Computed values

GaN(0001) carrying 3 Cl per 4 outermost Ga, one impact of a neutral 25 eV Ar atom, θ = 0°, impact point 0.1 Å from the uppermost Ga atom, impact parameters 1.78 Å and 1.85 Å to two Cl atoms at +1.8 Å and +1.8 Å relative to the top, T_s = 0 K by r2SCAN molecular dynamics (remark: one trajectory, not a mean) => greatest depth of the Ar (below the host's highest atom, negative above it) -1.34 Å, closest approach of the projectile to any Cl atom 2.05 Å, closest approach of the projectile to any Ga atom 1.65 Å, closest approach of the projectile to any N atom 2.47 Å